{"formula": "CsMnBr3 (cesium manganese tribromide)", "sg": "P63/mmc", "case": "neutral Br vacancy (V_{Br}), 30 atoms/cell", "xc": "DFT-HSE06", "remark": "not the ground state", "theoretical widest gap near the Fermi level [eV]": 3.234, "net spin moment of the cell [μB]": 29, "largest spin moment on one atom [μB]": 4.458}
{"formula": "magnesium mercury zinc telluride MgHg2Zn2Te5", "sg": "R3m", "xc": "DFT-HSE06", "formation energy [eV/atom]": -0.5}
{"formula": "intermetallic Zr2Ti3Ir", "sg": "R-3m", "case": "Ta substituting for Zr (Ta_{Zr}), 1 of 8 replaced", "xc": "DFT-PBEsol", "substitution energy [eV]": 0.4}
{"formula": "Mn5Co3", "sg": "Cmmm", "case": "neutral Co-on-Mn antisite (site 3 of 3), 32-atom cell", "xc": "DFT-PBEsol", "remark": "doubtful", "density of states within about 0.4 eV of the Fermi level [states/eV per atom]": 0.993, "spin polarisation near the Fermi level [%]": -13.69, "net spin moment of the cell [μB]": 3.84, "largest spin moment on one atom [μB]": 1.944}
{"formula": "Ga3N2P", "sg": "Cmc21", "xc": "DFT (LDA)", "remark": "doubtful: it includes the strain energy of another functional's geometry", "formation energy [eV/atom]": -0.5}
{"formula": "sodium yttrium indium iodide Na2YInI6", "sg": "R3", "case": "neutral Na vacancy (V_{Na}) (site 1 of 2), 30 atoms/cell", "xc": "HSE03", "theoretical widest gap near the Fermi level [eV]": 2.183, "theoretical gap between filled and empty levels [eV]": 0.536, "net spin moment of the cell [μB]": 1, "largest spin moment on one atom [μB]": 0.316}
{"formula": "intermetallic HfCu2(11-20)", "sg": "P6/mmm", "case": "film 8.4 angstroms in thickness", "xc": "r2SCAN+rVV10", "surface energy [J/m2]": 2.4}
{"formula": "Cu3Sc3SiGe2(10-10)", "sg": "P-62m", "case": "film 11.1 angstroms in thickness", "xc": "DFT-HSE06", "work function [eV]": 3.1}
{"formula": "NiAs-type TiSe", "sg": "P63/mmc", "case": "Ca substituting for Ti, 1 in 18", "xc": "DFT-r2SCAN", "substitution energy [eV]": -0.4}
{"formula": "Ga4NP2As", "sg": "Cm", "case": "Si substituting for N (Si_{N}), 1 of 4 replaced", "xc": "vdW-DF3-opt2", "theoretical gap between filled and empty levels [eV]": 0.000}
{"formula": "palladium tin phosphide Pd2SnP", "sg": "Pnma", "xc": "DFT-r2SCAN", "formation energy [eV/atom]": -0.4}
{"formula": "intermetallic Mg2YPd4Al", "sg": "R-3m", "xc": "DFT-r2SCAN", "density of states within about 0.2 eV of the Fermi level [states/eV per atom]": 0.385}
{"formula": "V2Mo2S7Se", "sg": "P1", "case": "Ta substituting for Mo (Ta_{Mo}) (next to 5 S and 1 Se), 1 of 4 replaced", "xc": "HSE06+D3(BJ)", "density of states within about 0.4 eV of the Fermi level [states/eV per atom]": 0.153, "spin polarisation near the Fermi level [%]": -29.07, "net spin moment of the cell [μB]": 4.514, "largest spin moment on one atom [μB]": 1.123}
{"formula": "Os4Sb4Te3S", "sg": "P1", "xc": "DFT-r2SCAN", "remark": "doubtful", "mean electron effective mass [m_e]": 0.61}
{"formula": "In4TeS", "sg": "C2/m", "xc": "MS-B86bl", "remark": "doubtful: it includes the strain energy of another functional's geometry", "formation energy [eV/atom]": -0.2}
{"formula": "Ca2PbI6", "sg": "P-31m", "xc": "MACE-MPA-0+D3(BJ) (machine-learned potential)", "volume [Å³/atom]": 41}
{"formula": "Tl2BeSiTe4", "case": "(100) thin film, slab thickness of about 8 Å, indexed in the ordered cell, Te atoms nearest the surface replaced with Se", "xc": "DFT-r2SCAN", "electron affinity [eV]": 4.9}
{"formula": "Hf2MnNi9", "sg": "P4/mmm", "case": "neutral Mn-on-Hf antisite, 48-atom cell", "xc": "DFT-r2SCAN", "density of states within about 0.4 eV of the Fermi level [states/eV per atom]": 0.540, "spin polarisation near the Fermi level [%]": -28.99, "net spin moment of the cell [μB]": 28.23, "largest spin moment on one atom [μB]": 3.885}
{"formula": "intermetallic HfV2Ag2", "sg": "Cmcm", "xc": "DFT-PBEsol", "density of states within about 0.4 eV of the Fermi level [states/eV per atom]": 0.828}
{"formula": "Ca2Pb (dicalcium plumbide)", "sg": "Pnma", "case": "(100) face, film 14.7 angstroms in thickness", "xc": "HSEsol", "ionization energy [eV]": 2.8}
{"formula": "intermetallic Hf5In2", "sg": "C2/m", "xc": "DFT-HSE06", "density of states within about 0.2 eV of the Fermi level [states/eV per atom]": 0.671}
{"formula": "intermetallic Sr3Ir2Ga4(010)", "sg": "C2/m", "case": "film 4.5 angstroms in thickness", "xc": "DFT-PBEsol", "density of states within about 0.2 eV of the Fermi level [states/eV per atom]": 0.514}
{"formula": "RbZnI3", "sg": "C2/m", "case": "(001) surface, 17.5 Å film", "xc": "SevenNet-0+D3(BJ) (machine-learned potential)", "surface energy [J/m2]": 0.1}
{"formula": "barium manganese phosphide BaMnP", "sg": "P4/nmm", "case": "(100) face, film 9.4 angstroms in thickness", "xc": "DFT-PBEsol", "net magnetic moment [μB/atom]": 0.6}